## monoclinic HfO₂(1̄11) chlorinated to 2.3 terminal and 6.9 bridging Cl per nm², surface Hf atom (bonded to 4 O and 3 Cl, and to O of the adsorbate; 1.9 Å below the adsorbate-free surface's top heavy atom) beside intact adsorbed HCOOH, θ = 0.76 nm⁻²
HSE06 ΔSCF on r2SCAN+rVV10 geometries results
remark: its lab check passed, but had no case like this; less sure for a transition metal in a compound
core-level Hf 4f7/2 binding-energy shift (relative to the substrate's own line): 0.42 eV